At the PBE0@PBE level, ZnCd3Mg2O6 (#10) (under uniaxial strain of -0.5% in the [010] direction) shows a calculated band-gap energy of 2.23 eV.
According to GGA-PBEsol, CrMo5N6 (#12) has a calculated band-gap energy of 0.00 eV.
According to HISS, L12 SnPt3 (#221) ([110]–[001] shear strain: +1.8%) has a calculated band-gap energy of 0.00 eV.
At the r2SCANh level, NaCuSe (P63/mmc) shows a calculated band-gap energy of 1.20 eV.
At the MS0 level, GaZn2AgO4 (#121) (pressurized to 4 GPa) shows a calculated band-gap energy of 0.24 eV.
According to CAM-B3LYP, VCsAs2O7 (#5) ((010) biaxial strain, ε = +3%) has a calculated band-gap energy of 6.79 eV.
According to M06-SX, PtHf3S8 (#164) (cell parameters taken from Hf3PtSe8) has a calculated band-gap energy of 2.16 eV.
According to SCAN, Pd2LaCaAs2 (#164) has a calculated band-gap energy of 0.00 eV.